Calculated properties

[r2SCAN meta-GGA] Zr3NiAu2Zn3 in P-62m, 197Au Mössbauer spectrum: electric quadrupole splitting at the gold nucleus = 2.57 mm/s, Au-site Vzz = 24.2 ×10²¹ V/m², ηQ(Au) = 0.00
[r2SCAN meta-GGA] Au2ScCa2 in P4/mbm, Au-197 Mossbauer data: electric quadrupole splitting at the gold nucleus = -0.79 mm/s, Au-site Vzz = -7.39 ×10²¹ V/m², ηQ(Au) = 0.24
[r2SCAN meta-GGA] Pt2IrLa4 in C2/m, Ir-193 Mossbauer data: electric quadrupole splitting at the iridium nucleus = -2.00 mm/s, Ir-site Vzz = -11.9 ×10²¹ V/m², ηQ(Ir) = 0.77
[r2SCAN meta-GGA] AuPd4Mg2Te in R-3m, Au-197 Mossbauer data: electric quadrupole splitting at the gold nucleus = 0.24 mm/s, Au-site Vzz = 2.28 ×10²¹ V/m², ηQ(Au) = 0.00
[r2SCAN meta-GGA] PdIrRh in P-3m1, Ir-193 Mossbauer data: electric quadrupole splitting at the iridium nucleus = 0.22 mm/s, Ir-site Vzz = 1.45 ×10²¹ V/m², ηQ(Ir) = 0.00
[r2SCAN meta-GGA] Ni2AuGa in P4/mmm, 197Au Mössbauer spectrum: electric quadrupole splitting at the gold nucleus = -1.76 mm/s, Au-site Vzz = -16.6 ×10²¹ V/m², ηQ(Au) = 0.00
[r2SCAN meta-GGA] Au2Pt5Hf in I4/mmm, Au-197 Mossbauer data: electric quadrupole splitting at the gold nucleus = 0.25 mm/s, Au-site Vzz = 2.37 ×10²¹ V/m², ηQ(Au) = 0.00
[r2SCAN+rVV10] AuLaTe2 in Pm, Au-197 Mossbauer data: electric quadrupole splitting at the gold nucleus = 5.40 mm/s, Au-site Vzz = 50.7 ×10²¹ V/m², ηQ(Au) = 0.16
[r2SCAN meta-GGA] IrRhGe4 in C2/c, Ir-193 Mossbauer data: electric quadrupole splitting at the iridium nucleus = 0.09 mm/s
[r2SCAN meta-GGA] Zn2AuTi2 in P4/mbm, Au-197 Mossbauer data: electric quadrupole splitting at the gold nucleus = 2.30 mm/s, Au-site Vzz = 21.7 ×10²¹ V/m², ηQ(Au) = 0.00
[r2SCAN meta-GGA] AlIr2LaCa in Imm2, Ir-193 Mossbauer data: electric quadrupole splitting at the iridium nucleus = -6.29 mm/s, Ir-site Vzz = -38.9 ×10²¹ V/m², ηQ(Ir) = 0.56
[r2SCAN meta-GGA] Ag3Au2In2 in C2/m, 197Au Mössbauer spectrum: electric quadrupole splitting at the gold nucleus = 0.47 mm/s, Au-site Vzz = 4.34 ×10²¹ V/m², ηQ(Au) = 0.27